Calculated properties

According to r2SCAN+rVV10, Cs2NaInCl6 (Fm-3m, cubic) has a rms displacement along one axis at 298 K (Cs) of 0.157 Å, a rms displacement along one axis at 298 K (Na) of 0.131 Å, a rms displacement along one axis at 298 K (In) of 0.106 Å and a rms displacement along one axis at 298 K (Cl) of 0.161 Å. At the HSE06 with spin–orbit coupling level, holes in Cs2Li2TiO4 (P-1) (remark: The holes are so heavy that they may hop rather than move in bands, which the calculation assumes) shows a highest power factor over relaxation time (300 K) of 7.6 ×10¹⁰ W/(m K² s), a highest power factor over relaxation time (600 K) of 9.6 ×10¹⁰ W/(m K² s) and a highest power factor over relaxation time (900 K) of 10 ×10¹⁰ W/(m K² s).